{"compound": "monolayer SnS2 on a polar monolayer of CuBiP2S6", "system": "√3×√3 on 1×1 cells, rotated by 30°, the polar layer strained to fit, the polar layer's dipole towards SnS2, which lies on its side with the Cu", "method": "HSE06 on r²SCAN+rVV10 geometries", "remark": "not checked against measurements", "Ev(SnS2) − Ev(polar layer) [eV]": -0.936, "energy of the highest SnS2 valence state with respect to the vacuum underneath the polar layer [eV]": -7.744, "CBM of SnS2 relative to the CBM of the polar layer [eV]": -1.393, "ECB of SnS2 on the vacuum scale (zero in the vacuum beneath the polar layer) [eV]": -5.255}